DFT results

Q: What does r2SCAN+rVV10 with HSE06 band edges give for cadmium cyanamide (01-12) on GST124(0001)?
A: The E_v(CdCN2) - E_v(GeSb2Te4) is -0.750 eV and the E_c(CdCN2) - E_c(GeSb2Te4) is 2.62 eV.

Task: estimate the r2SCAN+rVV10 with HSE06 band edges result for barium oxide (100) on potassium zinc fluoride (100).
Answer: E_v(BaO) - E_v(KZnF3) 2.03 eV and E_c(BaO) - E_c(KZnF3) -1.12 eV

Q: What does r2SCAN+rVV10 with HSE06 band edges give for calcium cyanamide (01-12) on Ca3GeO(001)?
A: The E_v(CaCN2) - E_v(Ca3GeO) is -3.84 eV and the E_c(CaCN2) - E_c(Ca3GeO) is 0.406 eV.

Q: What does r2SCAN+rVV10 with HSE06 band edges give for copper niobium selenide (100) on tin monoxide (001)?
A: The E_v(Cu3NbSe4) - E_v(SnO) is -0.883 eV and the E_c(Cu3NbSe4) - E_c(SnO) is 1.02 eV.

Task: estimate the r2SCAN+rVV10 with HSE06 band edges result for Zn3Mo2O9(001) on magnesium antimonate (001).
Answer: E_v(Zn3Mo2O9) - E_v(MgSb2O6) 0.424 eV and E_c(Zn3Mo2O9) - E_c(MgSb2O6) 1.56 eV

Task: estimate the r2SCAN+rVV10 with HSE06 band edges result for germanium selenide (100) on titanium disulfide (0001).
Answer: E_v(GeSe) - E_v(TiS2) 0.304 eV and E_c(GeSe) - E_c(TiS2) 1.02 eV

Q: What does r2SCAN+rVV10 with HSE06 band edges give for R-3m GeSb2Te4(0001) on P63mc ZnS(0001)A [4H polytype]?
A: The E_v(GeSb2Te4) - E_v(ZnS) is 2.06 eV and the E_c(GeSb2Te4) - E_c(ZnS) is -1.15 eV.

Task: estimate the r2SCAN+rVV10 with HSE06 band edges result for tungsten disulfide (0001) on molybdenum diselenide (0001).
Answer: E_v(WS2) - E_v(MoSe2) -0.256 eV and E_c(WS2) - E_c(MoSe2) -0.153 eV

Task: estimate the r2SCAN+rVV10 with HSE06 band edges result for lanthanum fluorosulfide (001) on gallium phosphide (100), coincidence cell 2.
Answer: E_v(LaSF) - E_v(GaP) -2.07 eV and E_c(LaSF) - E_c(GaP) -1.93 eV

Q: What does r2SCAN+rVV10 with HSE06 band edges give for P4mm BaTiO3(100) on Pnma BaCu2Se2(001), fit 2?
A: The E_v(BaTiO3) - E_v(BaCu2Se2) is -3.16 eV and the E_c(BaTiO3) - E_c(BaCu2Se2) is -1.57 eV.

Task: estimate the r2SCAN+rVV10 with HSE06 band edges result for Fm-3m RbF(100) on Fm-3m RbBr(100).
Answer: E_v(RbF) - E_v(RbBr) -1.16 eV and E_c(RbF) - E_c(RbBr) 1.22 eV

Q: What does r2SCAN+rVV10 with HSE06 band edges give for SrCuAs(11-20) on hexagonal boron nitride (0001), coincidence cell 2?
A: The E_v(SrCuAs) - E_v(BN) is 3.82 eV and the E_c(SrCuAs) - E_c(BN) is -1.17 eV.